crystal; system; functional; remark; result
one Ni adatom on 2% biaxially tensile-strained free-standing monolayer 1H-MoS2 with two S vacancies, one on each face, as near as they can be; -; r2SCAN+rVV10; this method missed its lab check; "E_ads at the most favorable site, referenced to the isolated atom, positive for binding 4.12 eV; relative energy of the deepest site (zero: Ni atom in its bulk) 0.73 eV; energy of the most strongly bound site measured from the adatom state on the pristine sheet -0.76 eV"
Si(001)-(2×1)-H surface with SB steps (rebonded); "reaction Si2H6(g) + H* → Si2H5* + H2(g) (exchange with a surface group; the molecule's Si atom gives one of its own H atoms to the leaving group, and takes the surface's) at a surface Si atom that is rebonded to a step, lateral cell area of 4.73 nm²"; RPBE//r2SCAN+rVV10; not checked against measurements; "adsorption energy before reaction (negative if bound) 0.35 eV; energy of reaction between isolated reactants and isolated products 0.16 eV; reaction energy to the adsorbed product state, referenced to the separated reactants, before desorption 0.22 eV; desorption energy of the gaseous product -0.06 eV"